[Boltzmann equation in r2SCAN] tetragonal Ge3Si in P-4m2, no. 115, temperature: 300: avg. lattice thermal conductivity (LTC) at room temperature with the r2SCAN meta-GGA = 54.8 W/mK, 300 K lattice thermal conductivity (LTC) in the lowest-κ direction from r2SCAN Boltzmann transport calculations = 48.98 W/mK, κ_L anisotropy (max/min) at room temperature from the r²SCAN phonon BTE = 1.18, average phonon linewidth-to-frequency ratio at room temperature from the Boltzmann transport equation with r2SCAN = 0.33 %, wave-like tunneling fraction of the lattice thermal conductivity at room temperature from the Boltzmann transport equation with r2SCAN = 0.07 %
[Boltzmann equation in r2SCAN] monoclinic Cs2KSc(BO3)2 in P2_1, no. 4, temperature: 300: avg. lattice thermal conductivity (LTC) at room temperature with the r2SCAN meta-GGA = 0.74 W/mK, 300 K lattice thermal conductivity (LTC) in the lowest-κ direction from r2SCAN Boltzmann transport calculations = 0.63 W/mK, κ_L anisotropy (max/min) at room temperature from the r²SCAN phonon BTE = 1.26, average phonon linewidth-to-frequency ratio at room temperature from the Boltzmann transport equation with r2SCAN = 5.12 %, wave-like tunneling fraction of the lattice thermal conductivity at room temperature from the Boltzmann transport equation with r2SCAN = 32.11 %
[Boltzmann equation in r2SCAN] monoclinic CsLu(SeO3)I2 in P2_1/m, no. 11, temperature: 300: avg. lattice thermal conductivity (LTC) at room temperature with the r2SCAN meta-GGA = 0.66 W/mK, 300 K lattice thermal conductivity (LTC) in the lowest-κ direction from r2SCAN Boltzmann transport calculations = 0.33 W/mK, κ_L anisotropy (max/min) at room temperature from the r²SCAN phonon BTE = 2.70, average phonon linewidth-to-frequency ratio at room temperature from the Boltzmann transport equation with r2SCAN = 3.80 %, wave-like tunneling fraction of the lattice thermal conductivity at room temperature from the Boltzmann transport equation with r2SCAN = 18.00 %
[Boltzmann equation in r2SCAN] trigonal Na2YO2F in P-3m1, no. 164, temperature: 300: avg. lattice thermal conductivity (LTC) at room temperature with the r2SCAN meta-GGA = 6.3 W/mK, 300 K lattice thermal conductivity (LTC) in the lowest-κ direction from r2SCAN Boltzmann transport calculations = 2.68 W/mK, κ_L anisotropy (max/min) at room temperature from the r²SCAN phonon BTE = 3.02, average phonon linewidth-to-frequency ratio at room temperature from the Boltzmann transport equation with r2SCAN = 3.00 %, wave-like tunneling fraction of the lattice thermal conductivity at room temperature from the Boltzmann transport equation with r2SCAN = 4.00 %